Computed values

compound & space group & case & method & remark & result & experiment \\
\hline
ZnMg3S3Se & R3m & +0.5% biaxial strain in the (11-20) plane & r2SCAN+D4 & - & volume per atom 22.6 Å³ per atom & - \\
intermetallic AgGa$_{3}$ & P4/mmm, No. 123 & - & PBEsol & - & second-order elastic constant C$_{44}$ -1.31 GPa & - \\
TiRh$_{2}$Ge$_{2}$ (titanium rhodium germanide) & I4/mmm, No. 139 & (001) in-plane biaxial strain of +3%, no out-of-plane cell relaxation & TM & - & DOS near E$_{F}$ (about ±0.2 eV) 0.679 states/eV per atom & - \\
MgGeAsP & I2$_{1}$2$_{1}$2$_{1}$, No. 24 & - & r2SCAN+D3(BJ) & - & theoretical band gap 1.59 eV & - \\
intermetallic TaNiAl & Imma, No. 74 & - & PBEsol & - & lowest zone-center optical phonon frequency (negative if imaginary) 77.54 1/cm & - \\
L12 HfPt3 & Pm-3m & -2.25% biaxial strain in the (001) plane & r2SCAN & - & ρ$_{calc}$ 20.19 g/cm3; average nearest-neighbor distance 2.770 Å; minimum first-shell distance around Hf 2.770 Å; maximum first-shell bond length around hafnium 2.833 Å; out-of-plane strain normal to (001) 2.188 % & - \\
intermetallic MgAl$_{5}$ & P-6m2, No. 187 & - & r2SCAN & - & ρ(300 K) 4.5 uOhm cm & - \\
Ca$_{2}$Mg$_{2}$AsS$_{2}$Cl & Imm2, No. 44 & - & r2SCANh & - & theoretical band gap 2.88 eV & - \\
ordered Mg$_{0.5}$Hg$_{0.5}$S & Pmc2$_{1}$, No. 26 & - & r2SCAN & - & ρ$_{calc}$ 4.943 g/cm3; average nearest-neighbor distance 2.477 Å; unit-cell parameter a 4.116 Å; b-axis length 7.053 Å; c-axis lattice parameter 6.689 Å; minimum Hg–neighbor distance d$_{min}$ 2.569 Å & - \\
LiZnAs & F-43m & on the lattice of LiZnP & DD-r2SCANH & - & theoretical band gap 1.64 eV & unstrained LiZnAs (F-43m): band gap 1.51 eV \\
BaSb2O6 & Pbam & - & PET-OMat-S+D3(BJ) (machine-learned potential) & - & bulk elastic modulus 126 GPa & - \\
SrCdSn2O6 & R3 & - & vdW-DF2 & - & effective mass of electrons 0.22 m_e & - \\
SrIr3B2 & P6/mmm & - & HSE06 & without LO-TO splitting & highest-frequency Γ mode without LO–TO splitting 660 1/cm & - \\
AgBTe$_{2}$ & Cc, No. 9 & under 4 GPa pressure & PBEsol & - & theoretical band gap 0.00 eV & - \\
Ga2SeSTe & Cc & - & PBEsol & - & static dielectric constant 9.9 & - \\
Zn4HgTe5 & R3m & - & MACE-MPA-0 (machine-learned potential) & - & bulk elastic modulus 43 GPa & - \\
ordered GaP$_{0.5}$Sb$_{0.5}$ & P3m1, No. 156 & under uniaxial strain of +1% in the [1-100] direction & mBEEF & - & DOS near E$_{F}$ (about ±0.2 eV) 0.027 states/eV per atom & - \\
BaZnOSe & P3m1, No. 156 & at the lattice parameters of BaZnOTe & r2SCAN & - & average nearest-neighbor distance 2.270 Å; mean bond length between the Se site and its 3 nearest neighbours 2.654 Å & - \\
spinel Mg$_{2}$GeO$_{4}$ & - & under uniaxial strain of +3.6% in the [001] direction & HSE06 & - & theoretical band gap 5.06 eV & Mg2GeO4 (spinel, Fd-3m): optical gap 5.1 eV (film, spectroscopic ellipsometry) \\
Al$_{6}$BAs$_{7}$ & R3m, No. 160 & - & LC-ωPBE & doubtful: the result may have an error that comes from the set-up or the analysis & theoretical lowest direct bandgap 9.516 eV & - \\
ordered Ta$_{1.5}$Nb$_{0.5}$Ni & Fmm2, No. 42 & - & r2SCAN+rVV10 & - & theoretical band gap 0.00 eV & - \\
AgCu$_{2}$Cl$_{4}$ (silver copper chloride) & I-4, No. 82 & - & PBEsol & - & second-order elastic constant C$_{33}$ 21.44 GPa; second-order elastic constant C$_{44}$ 11.55 GPa; ν$_{H}$ 0.326; longitudinal sound speed in the polycrystalline material 2.596 km s⁻¹; S-wave velocity of the polycrystalline material 1.319 km s⁻¹; Debye temperature from elastic wave velocities 155.5 K & - \\
In$_{5}$GaAs$_{3}$PSb$_{2}$ & P1, No. 1 & - & PET-MAD-S 1.6 (machine-learned potential) & - & volume per atom 28.9 Å³ per atom & - \\
LiCNS & R3m, No. 160 & - & rev-vdW-DF2 & - & volume per atom 20.1 Å³ per atom & - \\
alpha-TiAu & - & - & vdW-DF-cx & - & formation energy -0.47 eV atom⁻¹ & - \\
SrRh$_{2}$B$_{2}$N & I4/mmm, No. 139 & under 10 GPa pressure & r2SCAN & - & unit-cell parameter a 3.786 Å; c-axis lattice parameter 10.01 Å; ρ$_{calc}$ 7.618 g/cm3; average nearest-neighbor distance 1.883 Å; minimum first-shell distance around Rh 2.180 Å; maximum first-shell bond length around rhodium 2.180 Å & - \\
Ta$_{2}$WSiC$_{4}$ & P3m1, No. 156 & - & MACE-MPA-0 (machine-learned potential) & - & volume per atom 12.8 Å³ per atom & - \\
Cs$_{2}$K$_{2}$BeSb$_{2}$ (cesium potassium beryllium antimonide) & R-3m, No. 166 & - & HSE06 & - & theoretical band gap 1.44 eV & - \\
MgLu$_{2}$GeO$_{6}$ & R3, No. 146 & (0001) in-plane biaxial strain of +2.4%, no out-of-plane cell relaxation & r2SCAN & - & static dielectric constant 15.1 & - \\
VInF3 & Pm-3m & -1% biaxial strain in the (111) plane & PBEsol+U & - & highest spin moment of any atom 2.730 Bohr magnetons; E$_{strain}$ 0.737 meV/atom; half-trace of the in-plane stress tensor (compression negative) -0.653 GPa & - \\
BeAg2TiS4 & I-42m & - & WC & - & theoretical band gap 0.89 eV & - \\
Ti$_{3}$InSi$_{2}$ (titanium indium silicide) & P4/mmm, No. 123 & - & PBEsol & - & ħω_p (directional average) 3.962 eV; ω$_{p}$ (basal plane) 4.465 eV; c-axis Drude plasma frequency 2.688 eV; bulk resistivity × MFP, directional mean 12.99 10⁻¹⁶ Ω m²; bulk resistivity × MFP, basal plane 10.09 10⁻¹⁶ Ω m²; ρλ figure of merit for c-axis transport 30.59 10⁻¹⁶ Ω m² & - \\